AlIn4GaSe6, 2D sheet; HSE06@PBE (remark: doubtful); IP: 6.28 eV
rhombohedral Mg2CaHgS4 in R3m, #160; SevenNet-l3i5 (machine-learned potential); elastic stiffness coefficient c11: 104.7 GPa; elastic stiffness coefficient c12: 52.70 GPa; elastic stiffness coefficient c13: 46.40 GPa; elastic stiffness coefficient c33: 117.6 GPa; elastic stiffness coefficient c44: -48.87 GPa
ScGaAlN3 in I4mm; DFT-PBE; wavenumber of the lowest-lying optical phonon at the Brillouin zone centre (negative if imaginary): 117.3 cm^-1
monoclinic RuNiGeSi in P21, #4, ε_[010] = -0.5%, uniaxial; DFT-PBEsol; energy relative to the unstrained structure: 0.212 meV atom⁻¹; tension-positive uniaxial stress: -1.046 GPa
beta-tridymite SiO2, under 2 GPa pressure; DFT (r2SCAN); relative change in volume ΔV/V0: -1.233 %
monoclinic InAl2GaPAs3 in Pm, #6, biaxially strained by +0.5% in the (001) plane; DFT-PBEsol; calculated energy gap: 0.98 eV
hexagonal BaAuBi in P63/mmc, #194, fixed BaAgBi cell; DFT-PBEsol; GH: 23.91 GPa; E_Hill: 60.37 GPa; elastic stiffness coefficient c11: 98.38 GPa; elastic stiffness coefficient c12: 46.43 GPa; elastic stiffness coefficient c13: 20.28 GPa; elastic stiffness coefficient c33: 47.69 GPa
Sc2GaAlN4 in P3m1, at 3 GPa; WC; mean atomic volume: 12.3 Å^3/atom